Simulation summary

According to scalar-relativistic r2SCAN, an isolated neutral Ga–Sr atom pair (lowest electronic state found, spin-unrestricted) has an expectation value of S² (0.6 Å apart) of 3.77, an expectation value of S² (0.7 Å apart) of 3.77, an expectation value of S² (0.8 Å apart) of 3.77, an expectation value of S² (0.9 Å apart) of 0.77, an expectation value of S² (1 Å apart) of 0.76 and an expectation value of S² (1.1 Å apart) of 0.76.
According to PBE0-D3(BJ)//ωB97X-D3(BJ), the gas-phase ion-pair formation e⁻ + MgF(OH) → MgF⁺ + OH⁻ + e⁻ (remark: not checked against measurements) has a thermochemical threshold energy at 0 K of 10.77 eV.
According to optB88-vdW//rev-vdW-DF2, cleavage of bromine from surface-bound SiHBr, with SiH and Br both staying adsorbed, on Mo3Si(110) terminated by silicon (remark: not checked against measurements) has a reaction energy (each species adsorbed separately) of -0.09 eV.
According to transition-state theory with Eckart tunneling on PBE0-D3(BJ)//ωB97X-D3(BJ), the gas-phase reaction NH3 + SiF(OSiH3)3 → HF + Si(NH2)(OSiH3)3 (second reactant: a molecular model of a fluoride; surface modeled: silica) (remark: not checked against measurements) has a log10 of the rate constant in cm³ molecule⁻¹ s⁻¹ (100 °C, high-pressure limit) of -27.0, a log10 of the rate constant in cm³ molecule⁻¹ s⁻¹ (200 °C, high-pressure limit) of -24.3, a log10 of the rate constant in cm³ molecule⁻¹ s⁻¹ (300 °C, high-pressure limit) of -22.4 and a log10 of the rate constant in cm³ molecule⁻¹ s⁻¹ (400 °C, high-pressure limit) of -21.1.
According to GGA-PBEsol, wurtzite Al0.75Sc0.25N doped with Zr (6.25% of cation sites), charge-compensated by cation vacancies (2.08% of cation sites) ((0001) film at +1% biaxial strain, one quasi-random Al32Sc12Zr3N48 cell) (remark: not checked against measurements) has a static permittivity perpendicular to c (at fixed strain) of 10.36 and a static permittivity along c (at fixed strain) of 17.29.
According to RPBE, NiAl(110)/SiO2(0001) coincidence interface (α-quartz, O-terminated), S on Ni site (one solute atom per 1.74 nm², matched at 15:8 surface cells, rotated by 30°, SiO2 strained by 2.9% and 0.8%) (remark: not checked against measurements; an idealized interface, with no sites tried inside the SiO2; the partner has distorted; the solute relaxes over 1 Å off that site) has a segregation energy from a substitutional site in bulk NiAl (negative if bound) (most stable site) of -3.36 eV.
At the rev-vdW-DF2 level, SiH3Cl(ads) on the mixed Ni–Si termination of NiSi(010) (unit cell edges b < a < c) (remark: some starts fell apart, so it may be short-lived) shows a shortest bond from adsorbate Si to surface Ni of 2.28 Å, a shortest bond from adsorbate H to surface Ni of 1.60 Å, a longest Si-H bond length within the adsorbate of 1.71 Å and a Si-Cl bond length within the adsorbate of 2.10 Å.
At the ωB97M(2)//PBE0-D3(BJ) level, the gas-phase reaction ZrCp2Me2 + H2O → ZrCp2Me(OH) + CH4 (remark: not checked against measurements; the barrier from the reactants' complex may be much higher) shows an activation enthalpy at 298 K (one step, from separated reactants) of 22.7 kJ/mol.
At the r²SCAN level, Si (Fd-3m) with Pb on 3.12% of the Si sites (1.5×10²¹ cm⁻³) (periodic array of neutral dopants, at the undoped r2SCAN lattice) (remark: not checked against measurements) shows a calculated change in the band gap from the dopants' lattice strain alone of 0.039 eV.
At the r²SCAN level, La on the Hf site of an amorphous HfO2 film stacked between Ru(0001) electrodes (9.4 Å from the electrode's outer plane at interface 2, in the amorphous HfO2, at a site bonded to 7 O, 10.5×10¹³ per cm²) (remark: one site in one model; includes a wider rearrangement of the stack; not checked against measurements) shows a formation energy at the electrode's Fermi level (against double hcp La and hcp Hf) of -0.85 eV.
At the r2SCAN + transition-state theory with a kT/h prefactor level, a Ge dangling bond (backed by three Ge) near the interface of nitrided GeO2 on Ge(001) (0.9 Å into the Ge from interface 2, total charge 0, reaction: Ge• + H2 → Ge-H + H) (remark: one path at one site in one model; the released atom ends up bonded, not free; not checked against measurements) shows a log10 of the zero-point-corrected forward rate per second (at 125 °C) of -5.8, a log10 of the zero-point-corrected forward rate per second (at 400 °C) of 2.1, a log10 of the zero-point-corrected reverse rate per second (at 125 °C) of 5.5 and a log10 of the zero-point-corrected reverse rate per second (at 400 °C) of 8.8.
At the rev-vdW-DF2 on r2SCAN+rVV10 geometries level, W single atom + V_S(top) + V_S(bottom), nearest pair, in free-standing 1T-PtS2 monolayer (remark: not checked against measurements; the empty opening is metastable; a trap on the path costs more to leave) shows a barrier to pass through the sheet from where it lands of 0.10 eV.